Compound & Case & Theory & E(cation, optimized) − E(cation, neutral geometry) [eV] & Change in anion energy upon geometry optimization from the neutral structure [eV] \\
\hline
gaseous YH2 & name: yttrium dihydride & ωB97M-V//ωB97X-D3(BJ) & -0.10 & -0.02 \\